[PET-OMAD-S (machine-learned potential)] CaRuBN (space group P4/nmm) (remark: without LO-TO splitting): highest-frequency Γ mode without LO–TO splitting = 1301 cm-1
[LDA] SrAg2Zn (space group R3m, No. 160) (remark: without LO-TO splitting): highest-frequency Γ mode without LO–TO splitting = 193 cm-1
[MACE-MPA-0 (machine-learned potential)] Mg2Cd2S3Te (space group R3m, No. 160) (remark: without LO-TO splitting): highest-frequency Γ mode without LO–TO splitting = 332 cm-1
[MACE-MPA-0 (machine-learned potential)] PtNiCu3 (space group Imm2, No. 44) (remark: without LO-TO splitting): highest-frequency Γ mode without LO–TO splitting = 226 cm-1
[MACE-MPA-0 (machine-learned potential)] Y2CuAl3 (space group Cm, No. 8) (remark: without LO-TO splitting): highest-frequency Γ mode without LO–TO splitting = 320 cm-1
[PET-OMat-S (machine-learned potential)] Au6InSn3 (space group Cmc2_1, No. 36) (remark: without LO-TO splitting): highest-frequency Γ mode without LO–TO splitting = 143 cm-1
[GGA-PBEsol] MgSn4Te5 (space group R-3m, No. 166) (remark: without LO-TO splitting): highest-frequency Γ mode without LO–TO splitting = 199 cm-1
[GGA-PBEsol] Sn2Si5 (space group C2/m, No. 12) (remark: without LO-TO splitting): highest-frequency Γ mode without LO–TO splitting = 473 cm-1